First-principles data

Cs5AuO2Se (P4/mmm), neutral Se-on-Au antisite, 36-atom cell
functional: HSE06 hybrid DFT
total spin magnetic moment of the cell: 1 μ_B
maximum local spin moment: 0.239 μ_B

orthorhombic Cd2SnO4, Ir-on-Cd substitution, site fraction 1/8
functional: SevenNet-l3i5+D3(BJ) (machine-learned potential)
ΔE_sub: 3.89 eV